DFT results

Ia-3 Pr2O3(110)/Cmc21 BaMgF4(010) by r²SCAN+rVV10 => ideal work of separation (W_sep) 1.38 J/m^2, minimum interfacial distance 2.40 Å, interfacial dipole energy -1.39 eV
Pmmn RuB2(001)/I41/a NbO2(100) by r²SCAN+rVV10 => minimum interfacial distance 2.07 Å, interfacial dipole energy -0.250 eV
Sb/BAs(001) Schottky contact by r²SCAN => energy per unit interface area 0.773 J/m^2
Im-3m Li(100)/I4/m Nb5Te4(110), fit 3 by r²SCAN+rVV10 => ideal work of separation (W_sep) 0.983 J/m^2, minimum interfacial distance 2.61 Å, work function difference (Li minus Nb5Te4) -1.00 eV
P213 CoSi(100)/I4/mmm TaNi2(112), fit 2 by r²SCAN+rVV10 => ideal work of separation (W_sep) 4.90 J/m^2, minimum interfacial distance 2.19 Å, work function difference (CoSi minus TaNi2) 0.129 eV
Fm-3m Mg2Si(110)/Fd-3m Ge(110), fit 3 by r²SCAN+rVV10 with HSE06 band edges => VBO (Mg2Si − Ge) -0.489 eV, CBO (Mg2Si − Ge) -0.622 eV
I41/amd Sn(110)/P42/nmc ZrO2(100) Schottky contact, fit 2 by r²SCAN+rVV10 with HSE06 band edges (remark: this method failed a lab check: a barrier's change between two metals on one substrate) => Schottky barrier to the conduction band 1.75 eV, Schottky barrier to the valence band 3.94 eV
Pn-3m Cu2O(111)/4H SiC(10-10), fit 3 by r²SCAN+rVV10 => ideal work of separation (W_sep) 2.72 J/m^2, minimum interfacial distance 1.66 Å, interfacial dipole energy -0.651 eV